First-principles data

CuB₂C₈N₈, sheet | GGA-PBEsol | electron affinity 7.79 eV